Calculated properties

Task: estimate the GGA-PBEsol result for ScSnN2 (space group P4/mmm).
Answer: bulk elastic modulus 166 GPa